a-Ga-Zn-O (cation ratio Ga:Zn = 1:1), O atom (bonded to 3 Ga; 2.94 Å from the defect) at interstitial H (charge +1; as a hydroxyl; nearest metals Zn at 2.3 Å, Ga at 2.6 Å, Ga at 2.6 Å, Zn at 2.6 Å and Zn at 2.7 Å); DFT-r2SCAN (remark: such values missed their lab check; a learned potential made the glass); C_Q(¹⁷O): 5.49 MHz; η (EFG): 0.22
amorphous 10:1:1 indium-gallium-zinc oxide, O atom (neighbours Zn at 1.96 Å (which has 5 O), In at 2.11 Å (6 O), In at 2.13 Å (3 O); 3.06 Å from the defect) at an O vacancy with one H 3.6 Å away (charge -1; as H on metal; the missing O was bonded to 3 In and 1 Zn; the metals nearest to the vacant site are In at 1.7 Å, In at 2.0 Å, In at 2.3 Å, In at 3.5 Å and In at 3.9 Å); HSE06 on r²SCAN geometries (remark: such values missed their lab check; a learned potential made the glass; it may ionize in a larger cell; metals trap two of the electrons, and in HSE06 such forms are almost never as stable as charge +1); C_Q(¹⁷O): 4.76 MHz; η (EFG): 0.79
a-In-Zn-O (cation ratio In:Zn = 5:1), O atom (bonded to 4 In at 2.21 to 2.29 Å), defect-free, quenched sample 7; DFT-r2SCAN (remark: such values missed their lab check; a learned potential made the glass); C_Q(¹⁷O): 2.54 MHz; η (EFG): 0.36
amorphous 1:2:1 indium-gallium-zinc oxide, O atom (bonded to 2 In and 2 Zn; 3.68 Å from the defect) at an O vacancy holding one H (charge +1; as H on metal; the missing O was bonded to 1 In, 1 Ga and 1 Zn; nearest metals Ga at 1.8 Å, Zn at 2.3 Å, In at 2.6 Å, Ga at 3.2 Å and Zn at 3.3 Å); DFT-r2SCAN (remark: such values missed their lab check; a learned potential made the glass); C_Q(¹⁷O): 1.01 MHz; η (EFG): 0.89
amorphous 2:1:1 indium-gallium-zinc oxide, O atom (bonded to 1 In, 1 Ga and 1 Zn at 1.91 to 2.16 Å), defect-free, quenched sample 8; DFT-r2SCAN (remark: such values missed their lab check; a learned potential made the glass); C_Q(¹⁷O): 5.00 MHz; η (EFG): 0.76
a-In-Ga-O (cation ratio In:Ga = 2:1), O atom (bonded to 2 In and 1 Ga; 2.89 Å from the defect) at interstitial H (charge -1; as a hydroxyl; nearest metals Ga at 2.5 Å, In at 2.6 Å, In at 2.7 Å, Ga at 2.8 Å and In at 3.5 Å); DFT-r2SCAN (remark: such values missed their lab check; a learned potential made the glass; it may ionize in a larger cell; metals trap two of the electrons, and in HSE06 such forms are almost never as stable as charge +1); C_Q(¹⁷O): 5.86 MHz; η (EFG): 0.18
a-In-Zn-O (cation ratio In:Zn = 2:1), O atom (bonded to 4 In at 2.05 to 2.29 Å), defect-free, quenched sample 3; DFT-r2SCAN (remark: such values missed their lab check; a learned potential made the glass); C_Q(¹⁷O): -2.68 MHz; η (EFG): 0.53
a-Ga-Zn-O (cation ratio Ga:Zn = 1:2), O atom (bonded to 1 Ga and 3 Zn; 3.51 Å from the defect) at an O vacancy holding one H (charge -1; as H on metal; the missing O was bonded to 1 Ga and 2 Zn; nearest metals Zn at 1.3 Å, Zn at 2.0 Å, Ga at 2.7 Å, Ga at 3.2 Å and Ga at 3.4 Å); LAK on r²SCAN geometries (remark: such values missed their lab check; a learned potential made the glass; metals trap two of the electrons, and in HSE06 such forms are almost never as stable as charge +1); C_Q(¹⁷O): -2.43 MHz
amorphous 1:3:6 indium-gallium-zinc oxide, O atom (bonded to 3 Zn; 3.11 Å from the defect) at an O vacancy holding one H (charge -1; as H on metal; the missing O was bonded to 2 Ga and 1 Zn; nearest metals Ga at 1.7 Å, Zn at 1.9 Å, Ga at 2.5 Å, Zn at 3.2 Å and Ga at 3.3 Å); HSE06 on r²SCAN geometries (remark: such values missed their lab check; a learned potential made the glass; it may ionize in a larger cell; metals trap two of the electrons, and in HSE06 such forms are almost never as stable as charge +1); C_Q(¹⁷O): 4.71 MHz
amorphous 5:1:6 indium-gallium-zinc oxide, O atom (bonded to 4 Zn; 3.14 Å from the defect) at interstitial H (charge -1; as a hydroxyl; nearest metals In at 2.7 Å, Zn at 2.7 Å, Ga at 2.8 Å, Zn at 2.8 Å and Zn at 3.3 Å); LAK on r²SCAN geometries (remark: such values missed their lab check; a learned potential made the glass; it may ionize in a larger cell; metals trap two of the electrons, and in HSE06 such forms are almost never as stable as charge +1); C_Q(¹⁷O): 2.90 MHz
amorphous In-Ga oxide (In:Ga = 3:1), O atom (bonded to 3 In and 1 Ga; 2.86 Å from the defect) at an O vacancy (charge 0; the missing O was bonded to 4 In; nearest metals In at 1.7 Å, In at 2.3 Å, In at 2.6 Å, In at 2.7 Å and Ga at 2.9 Å); HSE06 on r²SCAN geometries (remark: such values missed their lab check; a learned potential made the glass; it may ionize in a larger cell); C_Q(¹⁷O): 3.59 MHz
a-In-Ga-O (cation ratio In:Ga = 1:5), O atom (bonded to 1 In and 2 Ga; 3.69 Å from the defect) at interstitial H (charge -1; as a hydroxyl; nearest metals Ga at 2.2 Å, Ga at 2.3 Å, In at 2.7 Å, Ga at 3.3 Å and Ga at 3.6 Å); HSE06 on r²SCAN geometries (remark: such values missed their lab check; a learned potential made the glass; the structure isn't a minimum in HSE06; it may ionize in a larger cell; metals trap two of the electrons, and in HSE06 such forms are almost never as stable as charge +1); C_Q(¹⁷O): 4.22 MHz
a-In-Ga-O (cation ratio In:Ga = 1:1), O atom (bonded to 3 In; 2.50 Å from the defect) at an O vacancy holding one H (charge -1; as H on metal; the missing O was bonded to 3 In and 1 Ga; nearest metals Ga at 1.7 Å, In at 2.0 Å, In at 2.4 Å, In at 2.7 Å and In at 2.9 Å); HSE06 on r²SCAN geometries (remark: such values missed their lab check; a learned potential made the glass; the structure isn't a minimum in HSE06; it may ionize in a larger cell; metals trap two of the electrons, and in HSE06 such forms are almost never as stable as charge +1); C_Q(¹⁷O): 5.71 MHz
amorphous Ga-Zn oxide (Ga:Zn = 5:1), O atom (bonded to 2 Ga and 1 Zn at 1.81 to 1.99 Å), defect-free, quenched sample 6; DFT-r2SCAN (remark: such values missed their lab check; a learned potential made the glass; the sign means little, as η is near 1); C_Q(¹⁷O): -4.71 MHz; η (EFG): 0.92
amorphous Ga2O3 (a-Ga2O3), O atom (neighbours Ga at 1.87 Å (which has 4 O), Ga at 1.90 Å (5 O), Ga at 1.96 Å (4 O); 2.37 Å from the defect) at interstitial H (charge -1; as H on metal; nearest metals Ga at 1.7 Å, Ga at 1.9 Å, Ga at 2.8 Å, Ga at 3.2 Å and Ga at 3.3 Å); HSE06 on r²SCAN geometries (remark: such values missed their lab check; a learned potential made the glass; usually not the lowest form at this charge); C_Q(¹⁷O): 4.44 MHz; η (EFG): 0.47
amorphous In-Zn oxide (In:Zn = 1:1), O atom (neighbours Zn at 1.98 Å (which has 5 O), In at 2.07 Å (5 O), In at 2.20 Å (6 O); 2.72 Å from the defect) at interstitial H (charge -1; as H on metal; nearest metals Zn at 1.7 Å, Zn at 1.7 Å, Zn at 2.1 Å, In at 3.4 Å and Zn at 3.5 Å); LAK on r²SCAN geometries (remark: such values missed their lab check; a learned potential made the glass; usually not the lowest form at this charge; includes a lasting rearrangement of the glass); C_Q(¹⁷O): 3.86 MHz; η (EFG): 0.67
amorphous Ga-Zn oxide (Ga:Zn = 1:5), O atom (bonded to 1 Ga and 2 Zn; 1.90 Å from the defect) at interstitial H (charge +1; as a hydroxyl; nearest metals Zn at 2.4 Å, Zn at 2.5 Å, Zn at 2.6 Å, Zn at 2.6 Å and Ga at 2.8 Å); HSE06 on r²SCAN geometries (remark: such values missed their lab check; a learned potential made the glass); C_Q(¹⁷O): 5.19 MHz
amorphous 2:3:1 indium-gallium-zinc oxide, O atom (bonded to 1 In and 3 Ga; 3.00 Å from the defect) at an O vacancy holding one H (charge -1; as H on metal; the missing O was bonded to 1 In, 1 Ga and 2 Zn; nearest metals Zn at 1.8 Å, Zn at 1.9 Å, Ga at 2.1 Å, In at 2.4 Å and In at 3.4 Å); LAK on r²SCAN geometries (remark: such values missed their lab check; a learned potential made the glass; metals trap two of the electrons, and in HSE06 such forms are almost never as stable as charge +1); C_Q(¹⁷O): 2.86 MHz
amorphous 1:1:4 indium-gallium-zinc oxide, O atom (bonded to 1 Ga and 3 Zn; 3.04 Å from the defect) at interstitial H (charge +1; as a hydroxyl; nearest metals Zn at 2.3 Å, Ga at 2.6 Å, Ga at 2.7 Å, In at 2.9 Å and Zn at 2.9 Å); DFT-r2SCAN (remark: such values missed their lab check; a learned potential made the glass); C_Q(¹⁷O): 4.02 MHz; η (EFG): 0.57
a-In-Zn-O (cation ratio In:Zn = 1:5), O atom (bonded to 4 Zn; 2.99 Å from the defect) at an O vacancy (charge 0; the missing O was bonded to 1 In and 3 Zn; nearest metals Zn at 1.5 Å, Zn at 2.0 Å, Zn at 2.4 Å, In at 2.5 Å and Zn at 3.1 Å); DFT-r2SCAN (remark: such values missed their lab check; a learned potential made the glass); C_Q(¹⁷O): 1.35 MHz; η (EFG): 0.82
amorphous In-Ga oxide (In:Ga = 1:2), O atom (bonded to 4 In at 2.13 to 2.38 Å), defect-free, quenched sample 4; HSE06 on r²SCAN geometries (remark: such values missed their lab check; a learned potential made the glass); C_Q(¹⁷O): 3.11 MHz
amorphous 3:2:1 indium-gallium-zinc oxide, O atom (bonded to 2 In and 1 Ga; 2.79 Å from the defect) at an O vacancy holding one H (charge +1; as H on metal; the missing O was bonded to 1 In and 2 Ga; nearest metals Ga at 1.7 Å, Ga at 2.1 Å, In at 2.5 Å, Ga at 3.0 Å and Zn at 3.6 Å); DFT-r2SCAN (remark: such values missed their lab check; a learned potential made the glass); C_Q(¹⁷O): 5.62 MHz; η (EFG): 0.34
amorphous 3:1:1 indium-gallium-zinc oxide, O atom (bonded to 3 In and 1 Ga; 2.76 Å from the defect) at an O vacancy holding one H (charge +1; as H on metal; the missing O was bonded to 3 In; nearest metals In at 2.0 Å, In at 2.1 Å, In at 2.3 Å, Zn at 2.8 Å and Ga at 3.3 Å); DFT-r2SCAN (remark: such values missed their lab check; a learned potential made the glass; includes a lasting rearrangement of the glass); C_Q(¹⁷O): 2.94 MHz; η (EFG): 0.66
melt-quenched amorphous InGaZnO4 (quench rate 3 K/ps), O atom (bonded to 2 Ga and 1 Zn; 2.87 Å from the defect) at interstitial H (charge +1; as a hydroxyl; nearest metals Ga at 2.3 Å, Ga at 2.6 Å, In at 2.8 Å, Zn at 2.9 Å and In at 3.0 Å); LAK on r²SCAN geometries (remark: such values missed their lab check; a learned potential made the glass; includes a lasting rearrangement of the glass; the sign means little, as η is near 1); C_Q(¹⁷O): -5.32 MHz
amorphous 2:1:2 indium-gallium-zinc oxide, O atom (bonded to 2 In and 1 Ga; 2.15 Å from the defect) at interstitial H (charge +1; as a hydroxyl; nearest metals Ga at 2.4 Å, Zn at 2.4 Å, Ga at 2.9 Å, Zn at 3.0 Å and In at 3.3 Å); DFT-r2SCAN (remark: such values missed their lab check; a learned potential made the glass); C_Q(¹⁷O): 4.80 MHz; η (EFG): 0.44
amorphous 2:1:3 indium-gallium-zinc oxide, O atom (bonded to 2 In and 1 Zn at 1.92 to 2.04 Å), defect-free, quenched sample 7; DFT-r2SCAN (remark: such values missed their lab check; a learned potential made the glass); C_Q(¹⁷O): 5.27 MHz; η (EFG): 0.68
a-Ga-Zn-O (cation ratio Ga:Zn = 2:1), O atom (bonded to 3 Ga; 2.87 Å from the defect) at an O vacancy holding one H (charge +1; as H on metal; the missing O was bonded to 2 Ga and 2 Zn; nearest metals Zn at 1.9 Å, Ga at 1.9 Å, Zn at 2.4 Å, Ga at 2.4 Å and Zn at 3.4 Å); LAK on r²SCAN geometries (remark: such values missed their lab check; a learned potential made the glass); C_Q(¹⁷O): 5.66 MHz
amorphous 1:4:1 indium-gallium-zinc oxide, O atom (bonded to 3 Ga; to 4 Ga without the defect; 3.37 Å from the defect) at an O vacancy holding one H (charge -1; as H on metal; the missing O was bonded to 2 Ga and 1 Zn; nearest metals Ga at 1.3 Å, Ga at 1.7 Å, Zn at 2.1 Å, Ga at 3.0 Å and Ga at 3.5 Å); HSE06 on r²SCAN geometries (remark: such values missed their lab check; a learned potential made the glass; metals trap two of the electrons, and in HSE06 such forms are almost never as stable as charge +1); C_Q(¹⁷O): 5.67 MHz
amorphous In-Ga-Zn oxide (In:Ga:Zn = 5:1:3), O atom (bonded to 2 In and 1 Zn; 3.76 Å from the defect) at interstitial H (charge -1; as a hydroxyl; nearest metals In at 2.3 Å, Zn at 2.5 Å, In at 2.5 Å, In at 2.7 Å and Zn at 3.0 Å); HSE06 on r²SCAN geometries (remark: such values missed their lab check; a learned potential made the glass; metals trap two of the electrons, and in HSE06 such forms are almost never as stable as charge +1; includes a lasting rearrangement of the glass); C_Q(¹⁷O): 4.26 MHz